Computed values

Al(Me-amd)Cl adsorbed on Al-terminated NiAl(100), Me-amd: N,N'-dimethylacetamidinate by r2SCAN+rVV10//rev-vdW-DF2 (remark: the same calculation in rev-vdW-DF2 missed its lab check) => formation energy (against Al(s), CH4(g), NH3(g), HCl(g) and H2(g)) -0.23 eV
V_O–NH complex near the m-HfO₂(001)/a-SiO₂ interface, 0.7 Å from interface 1, on the monoclinic HfO₂ side by DFT (r2SCAN) (remark: one site in one model; the passivant doesn't stay bonded at the defect; not checked against measurements) => binding energy (positive if bound) relative to a free NH radical (Fermi level at the CBM of monoclinic HfO2) 7.40 eV